Simulation summary

## amorphous oxide with a metal composition of In:Ga:Zn = 4:1:1, O atom (bonded to 2 In and 1 Zn; 3.91 Å from the defect) at interstitial H (charge +1; as a hydroxyl; nearest metals In at 2.5 Å, Zn at 2.5 Å, In at 2.6 Å, In at 2.8 Å and In at 3.0 Å)
LAK on r2SCAN geometries results
remark: such values missed their lab check; a learned potential made the glass
NQCC C_Q for ¹⁷O: 3.95 MHz

## alpha-aluminum(III) oxide, Mg_{Al}–C_{Al}, +3 charge state, S = 3/2, symmetry close to C1
DD-PBE0 on HSE06 geometries results
remark: the ground state is unsure
spin population summed over all Al atoms: -0.07 electrons
spin population summed over all C atoms: 0.00 electrons
spin population summed over all Mg atoms: 0.00 electrons
spin population summed over all O atoms: 3.06 electrons

## cubic C (carbon) (space group No. 227), H_{i}–Mg_{C}, charge 0, spin 1/2, about Cs symmetry, nucleus: C with 4 C at 1.46 to 1.56 Å, 1.46 Å from the atom with the most spin, mean of 2 alike
HSE results
smallest-magnitude principal component of the carbon-13 HFC tensor: -9.22 MHz
¹³C hyperfine principal value A_2 (intermediate in magnitude): -12.7 MHz
largest-magnitude principal value of the ¹³C hyperfine tensor: -14.0 MHz
core-polarization contribution to the ¹³C isotropic hyperfine coupling constant: 0.41 MHz

## α-cristobalite SiO2(101) with a single-silanol density of 4.9 nm⁻², band of the Si-O stretch of OH bonded to Si (mixed with the bend of OH bonded to Si; motion of the slab's own bonds; the higher in wavenumber of 2 such; 2 modes per cell) at the reacting site before the step O-SiMe3* + AlMe2(OiPr) → O-AlMe(OiPr)* + SiMe4 (earlier: SiMe3(NMe2) binds at O-H and loses NMe2 as HNMe2), cell area 1.6 nm²
GGA-PBEsol results
remark: not checked against measurements
out-of-plane IR intensity per cell: 3.4 km/mol

## the reaction Si2H6* → 2 SiH3* on Si-terminated PtSi(011) (axes b < a < c) precovered with 17.7 Pt per nm², 1.58 nm² cell
optB88-vdW//rev-vdW-DF2 results
remark: the same calculation in rev-vdW-DF2 missed its lab check on clean surfaces' barriers; only an estimate, as no saddle converged; a reactant or product has no intact minimum; it binds differently on the clean surface
E_TS(covered) − E_TS(clean), both relative to the gas phase: -0.46 eV

## F-terminated amorphous HfO2 (6.7 F nm⁻²), C atom (bonded to 3 H and Ga; C-Ga 1.99 Å) of intact adsorbed GaMe3, at a coverage of 0.84/nm²
r2SCAN on r2SCAN+rVV10 geometries results
remark: one small patch, and a learned potential made the glass; the surface is metastable, as it has a lower form
ground-state Bader charge of C: -0.42 e
C Bader charge (core-hole state, incl. hole charge): -1.25 e
number of electrons gained by the adsorbate on core-hole formation from Bader analysis, which overestimates the charge transfer: 0.12

## interstitial oxygen near the interface between amorphous Al2O3 and the underlying amorphous In3GaZn2O8, 1.4 Å into the amorphous Al2O3 from interface 2, bonded to 1 Al + 2 O at charge +2, bonded to 3 Al + 1 In at charge -2, Fermi level at the VBM of amorphous In3GaZn2O8, against O2 molecules
HSE results
remark: one site in one model; not checked against measurements
formation energy of the defect with charge q = +2: 1.00 eV
formation energy of the defect with charge q = +1: 0.94 eV
formation energy of the defect with charge q = 0: 1.11 eV
formation energy of the defect with charge q = -1: 2.78 eV

## polar o-HfO2 with 12.5% of the cations replaced by Al and 3.12% of the O sites left vacant as compensation, uniform cation-plane-crossing switching path through Pbcm (oxygen crosses), (111) film, ε_biax = -2%, one quasirandom Hf28Al4O62 cell
r2SCAN+rVV10 results
remark: a more distorted form of the stress-free polar phase is lower
V/N_cation at the transition state: 31.26 Å^3
calculated energy band gap (at the transition state): 3.73 eV

## six-coordinated surface site of GaF3(01-12), reaction Ga(NMe2)2* + F* + Ga(NMe2)3(g) → Ga(NMe2)3* + GaF(NMe2)2(g) at a top Ga atom (originally bonded to 6 F), 2.01 nm² surface cell
RPBE//r2SCAN+rVV10 results
remark: not checked against measurements; a state may be metastable
reaction energy for uptake of the ligand: -0.54 eV

## HfO2:V,N (P21/c monoclinic) with 12.5% cation-site V and 6.25% anion-site N, stress-free, Hf28V4O60N4 SQS supercell, one configuration
r²SCAN results
remark: not checked against measurements
average high-frequency dielectric constant ε_∞: 4.98

## diffusion of the pair of substitutional B and a vacancy on Si sites along the Σ5 (310)[001] symmetric tilt grain boundary in fluorite NiSi2
RPBE results
remark: not checked against measurements; a path might leave an antisite behind; a lower path may exist
migration barrier along [1-30]: 1.53 eV

## cubic RuSi (ruthenium monosilicide) (space group No. 221), free-standing (100) slab, 3.06 nm thick,, conduction along [011] at 300 K, 21 layers of atoms, each face ending in silicon
RPBE on rescaled r2SCAN geometries results
remark: not checked against measurements
conductance per unit width in the ballistic limit: 19.0 G₀/nm
area-specific ballistic conductance G_bal/A: 0.475 ×10¹⁵ S/m²
(G_bal/A)/(G_bal/A)_bulk: 1.08
(σ/τ)/(σ/τ)_bulk at equal constant τ: 0.687

## CH3CHCHN(CH3)CH3* on Al-terminated Ni2Al3(10-11)
rev-vdW-DF2 results
remark: this method missed its lab check
adsorption energy ΔE_ads (exothermic negative): -2.20 eV
formation energy relative to CH4(g), NH3(g) and H2(g): 2.79 eV

## reactant complex of the gas-phase ligand exchange Ta((CH3)3CN)(N(CH3)2)3 + Al(CH3)2Cl → Ta((CH3)3CN)(N(CH3)2)2Cl + Al(N(CH3)2)(CH3)2, S = 0
PBE0-D3(BJ)//ωB97X-D3(BJ) results
remark: not checked against measurements
relative enthalpy at 298 K (vs. separated reactants): -150.2 kJ/mol

## cubic BN (boron nitride) (space group No. 216), Br_{i} defect, minimum-energy geometry along the jump path
r²SCAN results
remark: not checked against measurements
relaxation volume ΔV_rel of the +1 charge state, Fermi energy at the valence band edge: 23.9 Å^3
relaxation volume of the defect with charge +1, electron chemical potential at the CBM: 24.4 Å^3

## α-gallium mononitride, Li_{Ga}–Ge_{Ga}, charge 0, spin 1/2, about Cs symmetry, nucleus: Ga with 4 N at 1.94 to 1.96 Å, 4.36 Å from the atom with the most spin, mean of 2 alike
HSE results
remark: the isotropic part lacks core polarization
gallium-69 hyperfine parameter along the principal axis of weakest coupling: -4.58 MHz
middle principal value of A(⁶⁹Ga) by magnitude: -6.86 MHz
⁶⁹Ga principal hyperfine coupling constant (largest in magnitude): -7.19 MHz